Simulation summary

| Compound | Symmetry | Case | Theory | Remark | Result |
|---|---|---|---|---|---|
| Co$_{2}$Fe$_{6}$N | - | (101)-oriented film, around 8 Å in thickness, indices relative to the ordered structure's axes, outermost Co exchanged for Mn | HSE06 hybrid DFT | - | density of states within about 0.2 eV of the Fermi energy 0.286 states/eV per atom; degree of spin polarisation around E$_{F}$ -15.70 %; largest single-site spin moment (m$_{max}$) 4.083 Bohr magnetons |
| (110) WVNbTa surface | F$\bar{4}$3m | film thickness 4.5 Å | HSE06 hybrid DFT | - | density of states within about 0.2 eV of the Fermi energy 1.293 states/eV per atom |
| AlNiCoTa | F$\bar{4}$3m | - | SOGGA | - | density of states within about 0.2 eV of the Fermi energy 0.985 states/eV per atom; average electron speed at the Fermi level 2.216 10⁵ m/s |
| Al$_{2}$Ag$_{2}$La | P4/nmm | - | GAM | - | density of states within about 0.2 eV of the Fermi energy 0.732 states/eV per atom |
| (10$\bar{1}$1) Cr$_{7}$Mo$_{6}$ surface | R$\bar{3}$m | film thickness 12.3 Å | DFT-LDA | - | density of states within about 0.2 eV of the Fermi energy 1.122 states/eV per atom |
| vanadium ditelluride | R3m | two-dimensional structure, 4 layers thick | rev-vdW-DF2 | - | density of states within about 0.2 eV of the Fermi energy 0.407 states/eV per atom; degree of spin polarisation around E$_{F}$ -39.08 %; largest single-site spin moment (m$_{max}$) 0.921 Bohr magnetons |
| (101) Sr$_{4}$Ba$_{3}$ surface | I4/mmm | film thickness 4.7 Å | vdW-DF3-opt1 | doubtful | density of states within about 0.2 eV of the Fermi energy 1.759 states/eV per atom |
| (10$\bar{1}$0) GaAg$_{2}$AuLa$_{4}$ surface | R$\bar{3}$m | film thickness 4.6 Å | HSE06 hybrid DFT | doubtful | density of states within about 0.2 eV of the Fermi energy 0.868 states/eV per atom |
| Cu$_{5}$Au | - | (10$\bar{1}$0)-oriented film, ~12 Å slab cut parallel to {11-20} of the hexagonal parent structure, with Ag occupying the outermost Cu sites | SOGGA | - | density of states within about 0.2 eV of the Fermi energy 0.271 states/eV per atom |
| (110) MoLuRa$_{2}$O$_{6}$ surface | Fm$\bar{3}$m | film thickness 11.8 Å | r2SCAN+D3(BJ) | - | density of states within about 0.2 eV of the Fermi energy 0.553 states/eV per atom |
| (010) WSb$_{2}$S surface | C2/m | film thickness 7.9 Å | DFT-LDA | - | density of states within about 0.2 eV of the Fermi energy 0.528 states/eV per atom |
| CuAg$_{8}$ | C2/m | - | r2SCAN meta-GGA | - | density of states within about 0.2 eV of the Fermi energy 0.257 states/eV per atom |
| (110) BiSnGa surface | I4mm | film thickness 12.2 Å | r2SCAN meta-GGA | doubtful | density of states within about 0.2 eV of the Fermi energy 0.405 states/eV per atom |
| (100) InSrP surface | P4/nmm | film thickness 10.7 Å | HSE12 | - | density of states within about 0.2 eV of the Fermi energy 0.179 states/eV per atom |
| (11$\bar{2}$0) Pt$_{2}$YSrP$_{2}$ surface | P$\bar{3}$m1 | film thickness 8.2 Å | r2SCAN+SOC | - | density of states within about 0.2 eV of the Fermi energy 0.548 states/eV per atom |
| Pd$_{2}$Co$_{3}$Fe | P3m1 | - | DFT (PBEsol) | - | density of states within about 0.2 eV of the Fermi energy 0.953 states/eV per atom; degree of spin polarisation around E$_{F}$ -64.76 %; largest single-site spin moment (m$_{max}$) 2.623 Bohr magnetons |
| (100) Ga$_{2}$AgRh$_{2}$ surface | P4/mbm | film thickness 7.1 Å | optPBE-vdW | - | density of states within about 0.2 eV of the Fermi energy 0.528 states/eV per atom |
| Zr4AuAs | P4/mcc | (101) surface, 4.2 Å film | DFT-LDA | - | density of states within about 0.2 eV of the Fermi energy 1.163 states/eV per atom |
| (100) SnInCu$_{2}$ surface | Pmmn | film thickness 6.1 Å | r2SCAN meta-GGA | doubtful | density of states within about 0.2 eV of the Fermi energy 0.358 states/eV per atom |
| IrPdCuGa | F-43m | - | r2SCAN+SOC | - | density of states within about 0.2 eV of the Fermi energy 0.348 states/eV per atom; average electron speed at the Fermi level 5.520 10⁵ m/s |
| (110) Mn$_{2}$WSi surface | Fm$\bar{3}$m | film thickness 4.1 Å | HSE06 hybrid DFT | - | density of states within about 0.2 eV of the Fermi energy 0.451 states/eV per atom; degree of spin polarisation around E$_{F}$ 23.71 %; largest single-site spin moment (m$_{max}$) 3.440 Bohr magnetons |
| LaYPt2 | Amm2 | (010) surface, 3.8 Å film | HSE06 hybrid DFT | - | density of states within about 0.2 eV of the Fermi energy 0.527 states/eV per atom |
| Ta5W4Cu | P4/mmm | (110) surface, 6.8 Å film | DFT-LDA | - | density of states within about 0.2 eV of the Fermi energy 0.994 states/eV per atom |
| AgBaSi | - | (11$\bar{2}$0)-oriented film, around 11 Å in thickness, indices relative to the ordered structure's axes | DFT (PBEsol) | - | density of states within about 0.2 eV of the Fermi energy 0.867 states/eV per atom |